formula; system; theory; remark; quadrupole coupling C_Q of ¹⁷O [MHz]
melt-quenched amorphous InGaZnO4 (quench rate 3 K/ps); "O atom (bonded to 1 Ga and 3 Zn; 2.68 Å from the defect) at interstitial H (charge +1; as a hydroxyl; nearest metals Zn at 2.4 Å, Zn at 2.5 Å, In at 2.7 Å, Ga at 2.7 Å and Zn at 2.8 Å)"; LAK on r2SCAN geometries; "such values missed their lab check; a learned potential made the glass; includes a lasting rearrangement of the glass"; -3.11
amorphous multicomponent oxide with In, Ga and Zn cations in a mole ratio of 10:1:1; "O atom (bonded to 3 In; 2.86 Å from the defect) at an O vacancy holding one H (charge +1; as H on metal; the missing O was bonded to 4 In; nearest metals In at 2.2 Å, In at 2.2 Å, In at 2.5 Å, In at 3.1 Å and Zn at 3.4 Å)"; LAK on r2SCAN geometries; "such values missed their lab check; a learned potential made the glass"; 4.72